First-principles data

rhombohedral NiSnF₆ (101̄4) surface [R3̄], top layer half a plane of F, then half a plane of F and NiSnF₂, from the bulk band edges
functional: HSE06
E_vac − E_VBM: 10.56 eV

triclinic K₄MgW₃O₁₂ (010) surface [P1̄], top layer O, then K, from the bulk band edges
functional: HSE06
E_vac − E_VBM: 6.97 eV

Ag2MnTeO6 [R3], (0001) surface, ending in Ag over 3 O and Mn, from the bulk band edges
functional: HSE06
E_vac − E_VBM: 5.92 eV

K4W2OCl10 [I4/mmm], (114) surface, ending in 2 Cl (out of OCl4) over Cl, WCl2, 4 K, WCl2, Cl and OCl4, from the bulk band edges
functional: r2SCAN+U+rVV10
E_vac − E_VBM: 5.88 eV

triclinic RbC₂N₇O₆ (100) surface [P1̄], top layer half a plane of O, then O, from the bulk band edges
functional: r2SCAN
E_vac − E_VBM: 7.51 eV

double perovskite Sr₂CaWO₆ (001) surface [P2₁/c], top layer O, then 2 Sr, from the bulk band edges
functional: HSE06
E_vac − E_VBM: 5.55 eV

hexagonal Rb₂TiSi₃O₉ (101̄0) surface [P6₃/m], top layer half a plane of O, then O, from the bulk band edges
functional: r2SCAN
E_vac − E_VBM: 6.44 eV

stannite CuZn₂GaS₄ (101) surface, top layer half a plane of Cu, then S, from the bulk band edges
functional: HSE06
E_vac − E_VBM: 6.17 eV

monoclinic yttrium oxyorthosilicate (010) surface [P2₁/c], top layer O, then Y₂O₂, from the bulk band edges
functional: HSE06
E_vac − E_VBM: 7.60 eV

AuInSe2 [I-42m], (105) surface, ending in Se over Au and In, from the bulk band edges
functional: HSE06
E_vac − E_VBM: 6.24 eV

orthorhombic BaCu₂Te₂ (001) surface [Pnma], top layer CuTe, then Cu, from the bulk band edges
functional: HSE06
E_vac − E_VBM: 4.72 eV

CuCrZrS4 [Imma], (110) surface, ending in half a plane of Cu over S, from the bulk band edges
functional: r2SCAN
E_vac − E_VBM: 5.39 eV

monoclinic Zn₂Ge₃O₈ (100) surface [C2/m], top layer Zn, then 4 O, from the bulk band edges
functional: HSE06
E_vac − E_VBM: 7.41 eV

Mg2PdF8 [C2/m], (11-1) surface, ending in F over F, from the bulk band edges
functional: r2SCAN
E_vac − E_VBM: 10.21 eV

monoclinic chromium(III) metaphosphate (001) surface [P2₁/c], top layer O (out of 3 O), then CrO (out of CrO₃), O, O, P, P, half a plane of O, O, O (out of CrO₂), 2 O (out of 3 O) and P, from the bulk band edges
functional: r2SCAN+U
E_vac − E_VBM: 7.26 eV

triclinic Cu₂InAlSeS₃ (101̄) surface [P1], top layer S, then Al, from the bulk band edges
functional: HSE06
E_vac − E_VBM: 6.27 eV

Cs2Te2 [Pbam], (110) surface, ending in Cs over Te, from the bulk band edges
functional: r2SCAN+rVV10
E_vac − E_VBM: 2.44 eV

cryolite-type sodium hexafluorogallate (001) surface, top layer Na, then F, from the bulk band edges
functional: HSE06
E_vac − E_VBM: 9.14 eV

ScVO3 [Pnma], (001) surface, ending in O over 2 O and Sc, from the bulk band edges
functional: HSE06
E_vac − E_VBM: 5.18 eV

Sr2Mn2SnO8 [C2/m], (31-1) surface, ending in 2 O over Mn, from the bulk band edges
functional: HSE06
E_vac − E_VBM: 6.67 eV

orthorhombic Ca₅Ga₂Sb₆ (100) surface [Pbam], top layer Ca (out of CaGa), then Ga (out of CaGa) and Sb, from the bulk band edges
functional: r2SCAN+rVV10
E_vac − E_VBM: 2.50 eV

cubic perovskite barium metatitanate (100) surface, top layer half a plane of TiO₂, then BaO, from the bulk band edges
functional: HSE06
E_vac − E_VBM: 6.76 eV

monoclinic Cs₃LaBr₆ (100) surface [C2/c], top layer 0.5 Cs (out of 2 Cs), then 3 Br, Cs, La, Cs, 3 Br, 2 Cs and 2 Br, from the bulk band edges
functional: HSE06
E_vac − E_VBM: 5.69 eV

CuPt-ordered Ga₂AsP (112̄0) surface, top layer Ga₂AsP, then Ga₂AsP, from the bulk band edges
functional: r2SCAN
E_vac − E_VBM: 5.20 eV

tetragonal MgZnSi₂P₄ (110) surface [I4̄], top layer P, then MgSi, from the bulk band edges
functional: r2SCAN
E_vac − E_VBM: 5.39 eV

hexagonal elpasolite Cs₂NaAlF₆ (011̄2) surface, top layer Cs, then F, from the bulk band edges
functional: r2SCAN
E_vac − E_VBM: 6.85 eV

cubic Hf₃GeO₈ (100) surface [P4̄3m], top layer 2 O, then 2 Hf, from the bulk band edges
functional: HSE06
E_vac − E_VBM: 8.89 eV

tetragonal Ba₈AgBi₅ (001) surface [I4̄], top layer half a plane of Ag, then 2 Ba, from the bulk band edges
functional: r2SCAN+rVV10
E_vac − E_VBM: 3.18 eV

alpha-tin difluoride (101̄) surface, top layer F, then Sn, from the bulk band edges
functional: r2SCAN
E_vac − E_VBM: 5.53 eV

orthorhombic SnGeO₄ (110) surface [Cmmm], top layer O, then Sn, from the bulk band edges
functional: HSE06
E_vac − E_VBM: 9.43 eV

HgCdO2 [R-3m], (11-20) surface, ending in HgCdO2 over HgCdO2, from the bulk band edges
functional: r2SCAN
E_vac − E_VBM: 5.35 eV

monoclinic AgSeS₂O₈ (101̄) surface [C2/m], top layer O, then 2 O, from the bulk band edges
functional: r2SCAN+rVV10
E_vac − E_VBM: 7.16 eV